First-principles data

coplanar P_S–V_S defect pair in 2D 2H-MoS2 (free-standing monolayer) by dielectric-dependent range-separated hybrid r2SCAN (remark: such values missed their lab check) -> double acceptor level (1−/2−) above E_v 2.95 eV, double acceptor level (1−/2−) below E_c -0.20 eV, CTL (-1/-2) w.r.t. vacuum -3.71 eV
GaN, Pt_Ga by r2SCAN with HSE06 band edges (remark: spin-orbit coupling matters here, and is left out; less sure for a partly filled d or f shell; the host's gap may be too narrow) -> double donor level (2+/1+) above E_v 0.66 eV, double donor level (2+/1+) below E_c 2.55 eV, donor level (1+/0) above E_v 1.15 eV, donor level (1+/0) below E_c 2.06 eV, acceptor level (0/1−) above E_v 2.46 eV, acceptor level (0/1−) below E_c 0.75 eV
baddeleyite-type HfO2, H_i–H_i, net spin 1 μB at charge -1 and 0 μB at charge -2, in a metastable form at charge -1 by HSE06 hybrid DFT (remark: one charge is never the lowest (negative U); it has rearranged away from the named sites; the pair isn't bound at some charges) -> double acceptor level (1−/2−) above E_v 2.80 eV, double acceptor level (1−/2−) below E_c 2.92 eV
4H-SiC, N_C–P_Si, in its lowest form at each charge by DD-r2SCAN (remark: the pair may not be bound; not checked against measurements) -> transition level (2+/0) above E_v 2.16 eV, pressure coefficient of the (+2/0) transition level relative to the valence band maximum 16 meV/GPa, shift per unit pressure of the (+2/0) trap depth measured from the conduction band edge, E_C − E_T -13 meV/GPa
CuAu-ordered GaAlAs2 (P-4m2), Ti on Ga's site, an ordered alloy by G0W0 from r2SCAN + r2SCAN relaxation energies (remark: less sure for a partly filled d or f shell; not converged with the cell's size; not checked against measurements) -> donor level (1+/0) above E_v 0.95 eV
2H-WSe2, Na_i by r2SCAN+rVV10 with HSE06 band edges + a hydrogenic model with r2SCAN's band mass (remark: a lower state may be missing) -> donor level (1+/0) above E_v 1.45 eV, donor level (1+/0) below E_c 0.06 eV
alpha-quartz SiO2 (P3221), Hg_Si, in its lowest form at each charge by HSEsol (remark: a doubtful state; not checked against measurements) -> acceptor level (0/1−) above E_v 3.18 eV
zinc blende SiGe, P_Ge–V_Si, an ordered alloy, in its lowest form at each charge by DD-r2SCAN (remark: not checked against measurements) -> donor level (1+/0) above E_v 0.09 eV, pressure coefficient of the (+1/0) transition level relative to the valence band maximum -21 meV/GPa, shift per unit pressure of the (+1/0) trap depth measured from the conduction band edge, E_C − E_T 4 meV/GPa
beta-Si3N4, Hg_Si, in its lowest form at each charge by HSE06 hybrid DFT (remark: not checked against measurements) -> acceptor level (0/1−) above E_v 0.88 eV, pressure coefficient of the (0/-1) transition level relative to the valence band maximum -3 meV/GPa, shift per unit pressure of the (0/-1) trap depth measured from the conduction band edge, E_C − E_T 17 meV/GPa
YAG (Y3Al5O12) (Ia-3d), interstitial Cu by DD-RSH-CAM (remark: a lower state may be missing; less sure for a partly filled d or f shell; the host's gap may be too wide; this method missed its lab check) -> double donor level (2+/1+) above E_v 4.30 eV, double donor level (2+/1+) below E_c 3.79 eV, transition level (1+/1−) above E_v 7.54 eV, transition level (1+/1−) below E_c 0.55 eV
sapphire (Al2O3), Se_O, net spin 0 μB at charge +6 and 1 μB at charge +5 by HISS (remark: it has rearranged away from the named sites; an unsure charge correction; this method missed its lab check) -> transition level (6+/5+) above E_v 0.64 eV, transition level (6+/5+) below E_c 8.80 eV
α-AlF3, C_Al by r2SCAN with HSE06 band edges (remark: the host's gap may be too narrow; this method missed its lab check) -> donor level (1+/0) above E_v 5.75 eV, donor level (1+/0) below E_c 4.77 eV, acceptor level (0/1−) above E_v 6.25 eV, acceptor level (0/1−) below E_c 4.26 eV
Cu2O (Pn-3m), interstitial F by r2SCAN with HSE06 band edges + a polaron self-interaction correction (remark: a lower state may be missing; spin-orbit coupling matters here, and is left out; may be too deep) -> acceptor level (0/1−) above E_v 0.60 eV, acceptor level (0/1−) below E_c 1.43 eV
ZnSe, Sn_Se by G0W0 from r2SCAN + r2SCAN relaxation energies (remark: an unsure finite-size correction; may be too deep; the host's gap may be too narrow; a doubtful quasiparticle; not converged with the cell's size; not checked against measurements) -> transition level (4+/2+) above E_v 0.51 eV
B-Ta2O5 (C2/c), Re_Ta by r2SCAN with HSE06 band edges (remark: spin-orbit coupling matters here, and is left out; less sure for a partly filled d or f shell; a charge may not be stable; the host's gap is unsure) -> triple acceptor level (2−/3−) above E_v 4.39 eV, triple acceptor level (2−/3−) below E_c 0.35 eV
substrate-free 1L 2H-MoSe2 containing an intralayer B interstitial by HSE06 hybrid DFT (remark: such values missed their lab check) -> donor level (1+/0) above E_v 0.69 eV, donor level (1+/0) below E_c 1.28 eV, CTL (+1/0) w.r.t. vacuum -5.03 eV, acceptor level (0/1−) above E_v 1.28 eV, acceptor level (0/1−) below E_c 0.70 eV, CTL (0/-1) w.r.t. vacuum -4.45 eV
Ir on Pt's site beside a vacancy of Se in free-standing monolayer 1T-PtSe2 by r2SCAN+rVV10+SOC (remark: such values missed their lab check) -> donor level (1+/0) above E_v -0.14 eV, donor level (1+/0) below E_c 1.53 eV, CTL (+1/0) w.r.t. vacuum -5.89 eV, acceptor level (0/1−) above E_v 0.78 eV, acceptor level (0/1−) below E_c 0.62 eV, CTL (0/-1) w.r.t. vacuum -4.97 eV
CaF2 (Fm-3m), As on Ca's site by r2SCAN with HSE06 band edges (remark: an unsure finite-size correction; the host's gap may be too narrow) -> transition level (3+/1+) above E_v 2.06 eV, transition level (3+/1+) below E_c 7.38 eV, transition level (3−/4−) above E_v 7.95 eV, transition level (3−/4−) below E_c 1.50 eV
ZnTe (F-43m), interstitial Cr by HSE06 hybrid DFT (remark: a lower state may be missing; spin-orbit coupling matters here, and is left out; less sure for a partly filled d or f shell; a charge may not be stable; this method missed its lab check) -> double donor level (2+/1+) above E_v 0.16 eV, double donor level (2+/1+) below E_c 2.16 eV
ScAl7N8 (Cm), interstitial Ni, an ordered alloy by G0W0 from r2SCAN + r2SCAN relaxation energies (remark: a lower state may be missing; less sure for a partly filled d or f shell; a charge may not be stable; the host's gap may be too narrow; not converged with the cell's size; not checked against measurements) -> acceptor level (0/1−) above E_v 5.48 eV, double acceptor level (1−/2−) above E_v 5.39 eV
monoclinic Ga2O3, F_O–N_O, in its lowest form at each charge by HSE06 hybrid DFT (remark: the pair may not be bound; not checked against measurements) -> double donor level (2+/1+) above E_v 1.22 eV, pressure coefficient of the (+2/+1) transition level relative to the valence band maximum -11 meV/GPa, shift per unit pressure of the (+2/+1) trap depth measured from the conduction band edge, E_C − E_T 57 meV/GPa
Zr_Mo in free-standing monolayer 2H-MoTe2 by HSE06 hybrid DFT (remark: such values missed their lab check) -> acceptor level (0/1−) above E_v 0.60 eV, acceptor level (0/1−) below E_c 0.97 eV, CTL (0/-1) w.r.t. vacuum -4.61 eV, double acceptor level (1−/2−) above E_v 1.26 eV, double acceptor level (1−/2−) below E_c 0.31 eV, CTL (-1/-2) w.r.t. vacuum -3.95 eV
AlSb, P_Al by DD-RSH-CAM (remark: spin-orbit coupling matters here, and is left out; a charge may not be stable) -> acceptor level (0/1−) above E_v 1.64 eV, acceptor level (0/1−) below E_c 0.15 eV, double acceptor level (1−/2−) above E_v 1.77 eV, double acceptor level (1−/2−) below E_c 0.02 eV
an extra Pb atom in amorphous Al2O3, mean over cells' lowest sites by r2SCAN meta-GGA (remark: not checked against measurements; a learned potential made the glass; inside a band) -> transition level (4+/2+) above E_v -0.40 eV